According to GGA-PBEsol, SrPdGa2 (10-10) (space group R-3m) (9.9 Å thick) has a mean distance to the nearest neighbour of 2.661 Å, a distance between the film's outermost nuclei of 8.504 Å and a shortest distance between two atoms of 2.458 Å. At the HSE06 hybrid DFT level, CsCaSbBr6 (11-20) (space group P312) (3.7 Å thick) shows a mean distance to the nearest neighbour of 2.769 Å, a distance between the film's outermost nuclei of 3.624 Å and a shortest distance between two atoms of 2.618 Å. According to GGA-PBEsol, a (001)-oriented film of Sr3Rh4Zn2 (ca. 8 Å thick, in the ordered crystal's own setting, outermost Rh sites occupied by Pd) has a mean distance to the nearest neighbour of 2.697 Å, a height between the outermost atoms of 6.537 Å and a distance from a replaced site to the nearest atom of the rest of the film of 2.547 Å. At the r2SCAN meta-GGA level, Sr2Ga3 (001) (space group Cmcm) (10.8 Å thick) shows a mean distance to the nearest neighbour of 2.809 Å, a distance between the film's outermost nuclei of 9.174 Å and a shortest distance between two atoms of 2.456 Å. At the r2SCAN meta-GGA level, CaMg4Au2 (001) (space group P42/mnm) (6.7 Å thick) shows a mean distance to the nearest neighbour of 2.765 Å, a distance between the film's outermost nuclei of 4.388 Å and a shortest distance between two atoms of 2.667 Å. At the GGA-PBEsol level, HoAu2 (001) (space group I4/mmm) (9.0 Å thick) (remark: doubtful) shows a mean distance to the nearest neighbour of 2.972 Å. At the GGA-PBEsol level, Co5Al (10-10) (space group P-62m) (3.7 Å thick) shows a mean distance to the nearest neighbour of 2.331 Å, a distance between the film's outermost nuclei of 2.340 Å and a shortest distance between two atoms of 2.268 Å. At the HSE06 hybrid DFT level, Hg2Zn3Te5 (11-20) (space group R3m) (6.6 Å thick) shows a mean distance to the nearest neighbour of 2.653 Å, a distance between the film's outermost nuclei of 5.050 Å and a shortest distance between two atoms of 2.599 Å. At the r2SCAN meta-GGA level, La6BiSe5 (010) (space group C2/m) (19.5 Å thick) shows a mean distance to the nearest neighbour of 3.028 Å, a distance between the film's outermost nuclei of 17.57 Å and a shortest distance between two atoms of 2.915 Å. At the r2SCAN meta-GGA level, Cs2TcF6 (11-20) (space group P-3m1) (6.2 Å thick) shows a mean distance to the nearest neighbour of 2.147 Å, a distance between the film's outermost nuclei of 5.209 Å and a shortest distance between two atoms of 1.891 Å. At the GGA-PBEsol level, the (10-10) surface of Fe2Co (space group P-3m1) (10.3 Å film) shows a mean distance to the nearest neighbour of 2.362 Å, a distance between the film's outermost nuclei of 9.037 Å and a shortest distance between two atoms of 2.256 Å. According to HSE06 hybrid DFT, the (010) surface of Y2S3 (space group Pnma) (7.7 Å film) has a mean distance to the nearest neighbour of 2.641 Å, a distance between the film's outermost nuclei of 7.778 Å and a shortest distance between two atoms of 2.586 Å. According to r²SCAN+D3(BJ), an isolated sheet of InBi2Te4 (space group R-3m) (2-layer stack) has a mean distance to the nearest neighbour of 3.070 Å, a height between the outermost atoms of 25.23 Å and a mean spacing of the layers of 14.03 Å. According to r2SCAN meta-GGA, the (10-11) surface of Ta4Mo (space group R-3m) (11.5 Å film) has a mean distance to the nearest neighbour of 2.719 Å, a distance between the film's outermost nuclei of 10.25 Å and a shortest distance between two atoms of 2.633 Å. At the r2SCAN meta-GGA level, TaAu5 (10-10) (space group P-62m) (4.3 Å thick) shows a mean distance to the nearest neighbour of 2.773 Å, a distance between the film's outermost nuclei of 2.855 Å and a shortest distance between two atoms of 2.769 Å. According to GGA-PBEsol, In2Te (110) (space group C2/m) (12.4 Å thick) has a mean distance to the nearest neighbour of 2.960 Å, a distance between the film's outermost nuclei of 11.25 Å and a shortest distance between two atoms of 2.930 Å. According to r2SCAN meta-GGA, Ru4RhAl5 (110) (space group P4/m) (9.4 Å thick) has a mean distance to the nearest neighbour of 2.516 Å, a distance between the film's outermost nuclei of 8.243 Å and a shortest distance between two atoms of 2.465 Å. According to r2SCAN meta-GGA, VRuRhZn (110) (space group F-43m) (4.2 Å thick) has a mean distance to the nearest neighbour of 2.349 Å, a distance between the film's outermost nuclei of 2.766 Å and a shortest distance between two atoms of 2.194 Å. At the HSE06+D3 level, an isolated sheet of Hf2ZrS4Te2 (space group C2/m) (1-layer-thick film) shows a mean distance to the nearest neighbour of 2.605 Å, a height between the outermost atoms of 3.648 Å, a lattice constant a of 3.758 Å and a lattice constant b of 19.44 Å. According to HSE06 hybrid DFT, AlP (001) (space group P42/mnm) (15.6 Å thick) has a mean distance to the nearest neighbour of 2.332 Å, a distance between the film's outermost nuclei of 13.93 Å and a shortest distance between two atoms of 2.302 Å. At the r2SCAN meta-GGA level, Zr5Mo (110) (space group P4/mmm) (7.0 Å thick) shows a mean distance to the nearest neighbour of 2.914 Å, a distance between the film's outermost nuclei of 4.604 Å and a shortest distance between two atoms of 2.782 Å. At the r²SCAN+D3(BJ) level, an isolated sheet of W2Mo3S5Se5 (space group Cm) (2-layer stack) shows a mean distance to the nearest neighbour of 2.440 Å, a height between the outermost atoms of 9.951 Å and a mean spacing of the layers of 6.400 Å. At the HSE06 hybrid DFT level, the (100) surface of RuPS (space group P21/c) (10.7 Å film) shows a mean distance to the nearest neighbour of 2.212 Å, a distance between the film's outermost nuclei of 8.673 Å and a shortest distance between two atoms of 2.179 Å. According to r2SCAN meta-GGA, HfRu2Si2 (100) (space group I4/mmm) (8.1 Å thick) has a mean distance to the nearest neighbour of 2.449 Å, a distance between the film's outermost nuclei of 6.239 Å and a shortest distance between two atoms of 2.308 Å. At the HSE06 hybrid DFT level, MgTi3O6 (11-20) (space group R-3) (5.2 Å thick) shows a mean distance to the nearest neighbour of 1.876 Å, a distance between the film's outermost nuclei of 4.239 Å and a shortest distance between two atoms of 1.710 Å. According to r2SCAN meta-GGA, KAgF5 (100) (space group C2/m) (8.5 Å thick) has a mean distance to the nearest neighbour of 2.053 Å, a distance between the film's outermost nuclei of 6.816 Å and a shortest distance between two atoms of 1.905 Å. According to GGA-PBEsol, a (010) film of Ag2PdF4 (about 9 Å thick (on the ordered crystal's own axes), with Br for the outermost F) has a mean distance to the nearest neighbour of 2.146 Å, a height between the outermost atoms of 9.100 Å and a distance from a replaced site to the nearest atom of the rest of the film of 2.405 Å. At the r2SCAN meta-GGA level, the (10-10) surface of YbZnSn (space group P63mc) (4.0 Å film) shows a mean distance to the nearest neighbour of 2.741 Å, a distance between the film's outermost nuclei of 2.616 Å and a shortest distance between two atoms of 2.568 Å. According to HSE06 hybrid DFT, CdGeN2 (010) (space group Pna21) (6.9 Å thick) has a mean distance to the nearest neighbour of 1.895 Å, a distance between the film's outermost nuclei of 5.790 Å and a shortest distance between two atoms of 1.758 Å. According to r2SCAN meta-GGA, In2AsBi (110) (space group I-42d) (4.6 Å thick) has a mean distance to the nearest neighbour of 2.678 Å, a distance between the film's outermost nuclei of 3.328 Å and a shortest distance between two atoms of 2.602 Å. According to HSE06 hybrid DFT, ilmenite-type ZnGeO3 (10-11) (space group R-3) (8.2 Å thick) has a mean distance to the nearest neighbour of 1.811 Å, a distance between the film's outermost nuclei of 8.080 Å and a shortest distance between two atoms of 1.705 Å. According to GGA-PBEsol, MgCu2O3 (010) (space group Pmmn) (4.7 Å thick) has a mean distance to the nearest neighbour of 2.014 Å, a distance between the film's outermost nuclei of 2.738 Å and a shortest distance between two atoms of 2.014 Å.